First-principles data

Crystal	Space group	System	Functional	Remark	Result
h-boron nitride	-	+3% equibiaxial strain in (0001), other strain components zero	rev-vdW-DF2	-	mean nearest-neighbour (NN) spacing 1.493 Å; shortest B nearest-neighbour distance 1.493 Å; longest B bond length in the first coordination shell 1.493 Å
Pt<sub>3</sub>Sb	I4/mmm, #139	shear strain of +2.25% between the [100] and [001] directions	GGA-PBE	doubtful: the cells may differ in a second way, such as a distortion that only some of them made, so their differences needn't come from the stated change	mean nearest-neighbour (NN) spacing 2.754 Å; shortest Pt nearest-neighbour distance 2.711 Å; longest Pt bond length in the first coordination shell 3.232 Å
Zn<sub>2</sub>CuAu	Fm-3m, #225	lattice fixed to that of AuAgZn<sub>2</sub>	GGA-PBE	-	mean nearest-neighbour (NN) spacing 2.755 Å; mean bond length between the Cu site and its 8 nearest neighbours 2.755 Å
O<sub>3</sub>Br	-	freestanding sheet	GGA-PBE	-	mean nearest-neighbour (NN) spacing 1.708 Å; thickness between the outermost atoms 2.418 Å; cell length b 11.01 Å; average Br-site bond length (first coordination sphere) 1.870 Å
Bi6Te5Se	P3m1	-3% biaxial strain in the (0001) plane, other dimensions held	PBE+D3(BJ)	-	mean nearest-neighbour (NN) spacing 3.043 Å; shortest Bi nearest-neighbour distance 3.016 Å; longest Bi bond length in the first coordination shell 3.194 Å
BiI3	-	sheet	GGA-PBE	-	mean nearest-neighbour (NN) spacing 3.120 Å; thickness between the outermost atoms 3.645 Å; a 7.828 Å; mean bond length between the Bi site and its 6 nearest neighbours 3.120 Å
8H-zinc(II) sulfide	-	+2% strain along the [0001] axis, no transverse cell relaxation	r²SCAN	-	mean nearest-neighbour (NN) spacing 2.345 Å; shortest Zn nearest-neighbour distance 2.345 Å; longest Zn bond length in the first coordination shell 2.363 Å
GaIn<sub>5</sub>Te<sub>6</sub>	-	freestanding sheet	GGA-PBEsol	-	mean nearest-neighbour (NN) spacing 2.730 Å; thickness between the outermost atoms 5.445 Å; a 7.356 Å; mean bond length between the Te site and its 3 nearest neighbours 2.809 Å
Pb3CdSn2S6	Cmmm	+1.5% biaxial strain in the (100) plane, other dimensions held	r²SCAN	-	mean nearest-neighbour (NN) spacing 2.820 Å; shortest Pb nearest-neighbour distance 2.868 Å; longest Pb bond length in the first coordination shell 3.333 Å
Ni<sub>3</sub>Pt	Cmmm, #65	shear strain of +1.5% between the [010] and [100] directions	GGA-PBE	-	mean nearest-neighbour (NN) spacing 2.566 Å; shortest Pt nearest-neighbour distance 2.566 Å; longest Pt bond length in the first coordination shell 2.641 Å
PtPdSe2S2	-	sheet, +0.8% biaxial strain in its plane	GGA-PBE	-	mean nearest-neighbour (NN) spacing 2.310 Å; shortest S nearest-neighbour distance 2.294 Å; longest S bond length in the first coordination shell 2.363 Å
TiHf<sub>2</sub>S<sub>3</sub>Se<sub>3</sub>	-	freestanding sheet, +3% equibiaxial in-plane strain	GGA-PBE	-	mean nearest-neighbour (NN) spacing 2.546 Å; thickness between the outermost atoms 2.896 Å; shortest Ti nearest-neighbour distance 2.493 Å; longest Ti bond length in the first coordination shell 2.614 Å